Calculated properties

| formula | case | functional | remark | result |
|---|---|---|---|---|
| free-standing (001) slab of polar orthorhombic (Pca21) Hf0.5Zr0.5O2 with 6 cation layers | polar axis c, Hf and Zr in alternate planes, with 1 × (3 O replaced by 2 N) on each face per 26 Å² cell, faces named by its polarization as cut | LDA on r2SCAN+rVV10 geometries | not checked against measurements; the film left that phase as it relaxed, and what it became depends on the search; rough, as the bare film leaves this phase | energy change from the bare film (per 3 O replaced by 2 N, taking up NH3 and giving off H2O, negative if favorable) 5.244 eV |
| free-standing (001) slab of polar orthorhombic (Pca21) HfO2 with 6 cation layers | polar along c, added Cl⁻/H⁺ ion pairs at 1 per 26 Å² cell, anion on the positive face and cation on the negative | HSE06 on r2SCAN+rVV10 geometries | not checked against measurements; rough, as the bare film leaves this phase | energy change from the bare film (per pair of charges put on the faces, taking up HCl, negative if favorable) -0.672 eV |
| free-standing (001) slab of polar orthorhombic (Pca21) ZrO2 with 3 cation layers | polar direction c, 27 Å² surface cell with 1 F⁻ attached to the positive face and 1 O exchanged for F on the negative face | r2SCAN+rVV10 | not checked against measurements; rough, as the bare film leaves this phase | energy change from the bare film (per pair of charges put on the faces, taking up HF and giving off H2O, negative if favorable) -1.665 eV |